Simulation summary

When I41/a BaMoO4(001) on Pm-3m BaSnO3(100) is calculated with r2SCAN+rVV10 with HSE06 band edges, the ΔE<sub>v</sub> (BaMoO<sub>4</sub> relative to BaSnO<sub>3</sub>) is -2.10 eV and the ΔE<sub>c</sub> (BaMoO<sub>4</sub> relative to BaSnO<sub>3</sub>) is 0.838 eV.

When a film of cubic Tl2PtCl6(110) on orthorhombic KO(010) is calculated with r2SCAN+rVV10 with HSE06 band edges, the ΔE<sub>v</sub> (Tl<sub>2</sub>PtCl<sub>6</sub> relative to KO) is -1.31 eV and the ΔE<sub>c</sub> (Tl<sub>2</sub>PtCl<sub>6</sub> relative to KO) is -2.99 eV.

We ran r2SCAN+rVV10 with HSE06 band edges on the Ta<sub>2</sub>O<sub>5</sub>(111) (C2/c)/SrGeO<sub>3</sub>(10-1) (C2/c) interface and found that its ΔE<sub>v</sub> (Ta<sub>2</sub>O<sub>5</sub> relative to SrGeO<sub>3</sub>) is 0.639 eV and its ΔE<sub>c</sub> (Ta<sub>2</sub>O<sub>5</sub> relative to SrGeO<sub>3</sub>) is 0.0564 eV.

When the MnPS<sub>3</sub>(001) (C2/m)/Si(110) (Fd-3m) interface, coincidence cell 2 is calculated with r2SCAN+rVV10 with HSE06 band edges, the ΔE<sub>v</sub> (MnPS<sub>3</sub> relative to Si) is -1.41 eV and the ΔE<sub>c</sub> (MnPS<sub>3</sub> relative to Si) is 0.466 eV.

When the Si(100) (Fd-3m)/ZnP<sub>2</sub>(001) (P4<sub>3</sub>2<sub>1</sub>2) interface is calculated with r2SCAN+rVV10 with HSE06 band edges, the ΔE<sub>v</sub> (Si relative to ZnP<sub>2</sub>) is 0.947 eV and the ΔE<sub>c</sub> (Si relative to ZnP<sub>2</sub>) is -0.0618 eV.

We ran r2SCAN+rVV10 with HSE06 band edges on P63/mmc YSF(10-10) on Fd-3m Si(110) and found that its ΔE<sub>v</sub> (YSF relative to Si) is -2.33 eV and its ΔE<sub>c</sub> (YSF relative to Si) is 0.0851 eV.

When the Al<sub>4</sub>CO<sub>4</sub>(010) (Cmc2<sub>1</sub>)/SnS(100) (Pnma) interface is calculated with r2SCAN+rVV10 with HSE06 band edges, the ΔE<sub>v</sub> (Al<sub>4</sub>CO<sub>4</sub> relative to SnS) is -3.69 eV and the ΔE<sub>c</sub> (Al<sub>4</sub>CO<sub>4</sub> relative to SnS) is 0.285 eV.

When the NiO(100) (Fm-3m)/RbN<sub>3</sub>(112) (I4/mcm) interface is calculated with r2SCAN+rVV10 with HSE06 band edges, the ΔE<sub>v</sub> (NiO relative to RbN<sub>3</sub>) is 0.950 eV and the ΔE<sub>c</sub> (NiO relative to RbN<sub>3</sub>) is 0.0186 eV.

We ran r2SCAN+rVV10 with HSE06 band edges on the TiPtSn(110) (F-43m)/InAs(110) (F-43m) interface and found that its ΔE<sub>v</sub> (TiPtSn relative to InAs) is 0.702 eV and its ΔE<sub>c</sub> (TiPtSn relative to InAs) is 1.62 eV.

We ran r2SCAN+rVV10 with HSE06 band edges on the Tb<sub>2</sub>O<sub>2</sub>Te(101) (I4/mmm)/WSe<sub>2</sub>(0001) (P6<sub>3</sub>/mmc) interface (remark: 4f levels left out) and found that its ΔE<sub>v</sub> (Tb<sub>2</sub>O<sub>2</sub>Te relative to WSe<sub>2</sub>) is 0.695 eV and its ΔE<sub>c</sub> (Tb<sub>2</sub>O<sub>2</sub>Te relative to WSe<sub>2</sub>) is 1.04 eV.

We ran r2SCAN+rVV10 with HSE06 band edges on P31c Si3N4(10-10) on Fm-3m AgCl(100), fit 2 and found that its ΔE<sub>v</sub> (Si<sub>3</sub>N<sub>4</sub> relative to AgCl) is -0.565 eV and its ΔE<sub>c</sub> (Si<sub>3</sub>N<sub>4</sub> relative to AgCl) is 3.22 eV.

We ran r2SCAN+rVV10 with HSE06 band edges on F-43m ZnTe(110) on Cmc21 Gd3GaO6(110) (remark: 4f levels left out) and found that its ΔE<sub>v</sub> (ZnTe relative to Gd<sub>3</sub>GaO<sub>6</sub>) is 2.27 eV and its ΔE<sub>c</sub> (ZnTe relative to Gd<sub>3</sub>GaO<sub>6</sub>) is -1.02 eV.

We ran r2SCAN+rVV10 with HSE06 band edges on the YNiSb(100) (F-43m)/FeF<sub>2</sub>(001) (P4<sub>2</sub>/mnm) interface and found that its ΔE<sub>v</sub> (YNiSb relative to FeF<sub>2</sub>) is 1.75 eV and its ΔE<sub>c</sub> (YNiSb relative to FeF<sub>2</sub>) is -1.56 eV.

When the RbTbS<sub>2</sub>(10-14) (R-3m)/Si(110) (Fd-3m) interface, coincidence cell 2 is calculated with r2SCAN+rVV10 with HSE06 band edges (remark: 4f levels left out), the ΔE<sub>v</sub> (RbTbS<sub>2</sub> relative to Si) is -1.70 eV and the ΔE<sub>c</sub> (RbTbS<sub>2</sub> relative to Si) is 0.313 eV.

We ran r2SCAN+rVV10 with HSE06 band edges on the Mg<sub>3</sub>Sb<sub>2</sub>(10-11) (P-3m1)/TlInSe<sub>2</sub>(100) (I4/mcm) interface and found that its ΔE<sub>v</sub> (Mg<sub>3</sub>Sb<sub>2</sub> relative to TlInSe<sub>2</sub>) is 1.30 eV and its ΔE<sub>c</sub> (Mg<sub>3</sub>Sb<sub>2</sub> relative to TlInSe<sub>2</sub>) is 0.866 eV.

We ran r2SCAN+rVV10 with HSE06 band edges on the KH(110) (Fm-3m)/CuInS<sub>2</sub>(110) (I-42d) interface and found that its ΔE<sub>v</sub> (KH relative to CuInS<sub>2</sub>) is -1.96 eV and its ΔE<sub>c</sub> (KH relative to CuInS<sub>2</sub>) is 1.36 eV.